First-principles data

Q: What does HSE06 at r2SCAN's lattice give for a substitutional B impurity at the Al site paired with a substitutional Sc impurity at the Al site in wurtzite aluminum nitride (charge state 0, C1 symmetry)?
A: The mean B–N distance (defect B to 3 N neighbours) is 1.648 Å.